Calculations on a free-standing (111) slab of polar orthorhombic (Pca21) Hf0.5Zr0.5O2 with 5 cation layers (polar axis along c, alternating Hf/Zr layers, 3 OH⁻ added to the positive face and 3 H⁺ to the negative face per 1×2 cell (91 Å²)) with r²SCAN+rVV10 (remark: not checked against measurements; includes the effect of the field from its faces' net charge) yield an excess energy per surface area (mean of both faces, relative to the crystal and free H2O at 0 K) of 1.109 J/m², an energy relative to the bulk monoclinic (P21/c) phase and free H2O at 0 K of 352.9 meV per cation and an energy change from the bare film (per pair of charges put on the faces, taking up H2O, negative if favorable) of -2.090 eV.